First-principles data

Q: What does r²SCAN+U give for CaVP4O12 (space group C2/c)?
A: The V magnetic moment is 2.27 Bohr magnetons.

Q: What does r²SCAN+U give for PbCd2MnO6 (space group P21/c)?
A: The Mn magnetic moment is 2.69 Bohr magnetons.

Task: estimate the r²SCAN result for Sr2Cu3O4I2 (space group I4/mmm).
Answer: O magnetic moment 0.08 Bohr magnetons

Task: estimate the r²SCAN result for NiPdPtAu (space group P4mm).
Answer: Ni magnetic moment 1.12 Bohr magnetons, Pd magnetic moment 0.26 Bohr magnetons and Pt magnetic moment 0.32 Bohr magnetons

Q: What does r²SCAN+U give for KBaTiF6 (space group C2/c)?
A: The Ti magnetic moment is 0.72 Bohr magnetons.

Q: What does r²SCAN give for Ni6PtGa (space group P-6m2)?
A: The Pt magnetic moment is 0.34 Bohr magnetons.

Q: What does r²SCAN give for V3Mn8Al (space group P3m1)?
A: The Al magnetic moment is -0.04 Bohr magnetons.

Q: What does r²SCAN give for CeNp5P6 (space group C2/m)?
A: The Ce magnetic moment is -0.81 Bohr magnetons.